First-principles data

CdGa$_{2}$SnO$_{6}$(001) surface in C2/c, #15, 5.5 Å thin film by DFT-r2SCAN → specific surface energy 0.8 J m-2
Au$_{5}$Zn$_{4}$Ge(110) surface in P4/mmm, #123, 6.8 Å thin film by optPBE-vdW (remark: doubtful: it includes the strain energy of another functional's geometry) → specific surface energy 0.6 J m-2
LaRuFeP$_{2}$(100) surface in I-4m2, #119, 9.8 Å thin film by MACE-MPA-0 (machine-learned potential) → specific surface energy 1.4 J m-2
Y2Sc2AlN5 in C2/m, (100) surface, 4.7 Å film by PET-OMAD-S (machine-learned potential) → specific surface energy 2.9 J m-2
SnGeTe$_{3}$(010) surface in Ima2, #46, 12.6 Å thin film by DFT-HSE06 (remark: doubtful: it includes the strain energy of another functional's geometry) → specific surface energy 0.1 J m-2
AgAl$_{6}$(11-20) surface in R-3m, #166, 7.2 Å thin film by PET-MAD-S 1.6 (machine-learned potential) → specific surface energy 1.1 J m-2
YbAuIn$_{2}$(001) surface in Cmcm, #63, 7.5 Å thin film by DFT-HSE06 (remark: doubtful: it includes the strain energy of another functional's geometry) → specific surface energy 0.9 J m-2
Ba8Ca in I4/mmm, (100) surface, 19.1 Å film by HSE12s (remark: doubtful: it includes the strain energy of another functional's geometry) → specific surface energy 0.4 J m-2
InGa$_{2}$BAs$_{4}$(11-20) surface in R3m, #160, 9.8 Å thin film by DFT-PBEsol → specific surface energy 0.4 J m-2
Ir$_{2}$NiCu$_{2}$Al$_{5}$(010) surface in Amm2, #38, 4.2 Å thin film by DFT-r2SCAN → specific surface energy 1.7 J m-2
CdHg$_{4}$SSe$_{4}$(010) surface in Imm2, #44, 6.5 Å thin film by HSE12s (remark: doubtful: it includes the strain energy of another functional's geometry) → specific surface energy 0.2 J m-2
RhZn$_{2}$Al$_{6}$(10-10) surface in P-62m, #189, 12.3 Å thin film by DFT-PBEsol → specific surface energy 1.1 J m-2
Ag$_{2}$GeTe$_{3}$(010) surface in Cmc2$_{1}$, #36, 7.6 Å thin film by DFT-r2SCAN → specific surface energy 0.2 J m-2
Z-phase TaCrN(100) surface in P4/nmm, #129, 6.0 Å thin film by DFT-r2SCAN (remark: doubtful: it includes the strain energy of another functional's geometry) → specific surface energy 3.5 J m-2
ReAl$_{12}$(001) surface in Im-3, #204, 11.2 Å thin film by DFT-PBEsol → specific surface energy 1.4 J m-2
Ru$_{2}$NiAl$_{3}$(110) surface in P4/mmm, #123, 6.3 Å thin film by DFT-r2SCAN → specific surface energy 2.2 J m-2
Fe5Co3Pd2 in P4/mmm, (101) surface, 10.8 Å film by DFT-HSE06 (remark: doubtful: it includes the strain energy of another functional's geometry) → specific surface energy 2.2 J m-2
TiRuFeGe in F-43m, (110) surface, 6.2 Å film by r²SCAN+rVV10 (remark: doubtful) → specific surface energy 2.5 J m-2
LuFeO$_{3}$ orthoferrite(100) surface, 5.5 Å thin film by HSE12s (remark: doubtful: it includes the strain energy of another functional's geometry) → specific surface energy 1.4 J m-2
SrSeO4 in I41/a, (001) surface, 12.1 Å film by HSE03 (remark: doubtful: it includes the strain energy of another functional's geometry) → specific surface energy 0.4 J m-2
Sc2GaAlN4 in C2/m, (010) surface, 7.7 Å film by DFT-HSE06 → specific surface energy 2.7 J m-2
RuCu2Al6 in P-3m1, (10-11) surface, 9.9 Å film by optB88-vdW (remark: doubtful: it includes the strain energy of another functional's geometry) → specific surface energy 1.5 J m-2
Sr$_{2}$As(100) surface in I4/mmm, #139, 9.5 Å thin film by PET-OMat-S (machine-learned potential) → specific surface energy 0.2 J m-2
Mg$_{3}$ZnO$_{4}$(100) surface in Imm2, #44, 3.5 Å thin film by HISS (remark: doubtful: it includes the strain energy of another functional's geometry) → specific surface energy 1.2 J m-2
Nb$_{4}$SbSe$_{8}$(001) surface in F-43m, #216, 15.8 Å thin film by HISS (remark: doubtful: it includes the strain energy of another functional's geometry) → specific surface energy 0.1 J m-2
CsCaSbCl$_{6}$(11-20) surface in P312, #149, 3.5 Å thin film by PBEsol+D3(BJ) (remark: doubtful: it includes the strain energy of another functional's geometry) → specific surface energy 0.3 J m-2
Ni$_{4}$Al(001) surface in Imma, #74, 11.9 Å thin film by DFT-r2SCAN → specific surface energy 2.3 J m-2
Ga4NP3 in P3m1, (11-20) surface, 7.4 Å film by DFT-PBEsol → specific surface energy 0.5 J m-2
Hf$_{4}$C$_{2}$AsSe(11-20) surface in P-6m2, #187, 5.1 Å thin film by DFT-PBEsol → specific surface energy 2.4 J m-2
CoNiCu$_{3}$(11-20) surface in R3m, #160, 5.0 Å thin film by MACE-MPA-0 (machine-learned potential) → specific surface energy 1.9 J m-2
Y$_{2}$Ta$_{2}$C$_{3}$(001) surface in C2/m, #12, 10.9 Å thin film by DFT-HSE06 (remark: doubtful: it includes the strain energy of another functional's geometry) → specific surface energy 1.9 J m-2
(10-10) LaScCu4 surface in P6/mmm, 11.0 Å film by DFT-PBEsol → specific surface energy 1.5 J m-2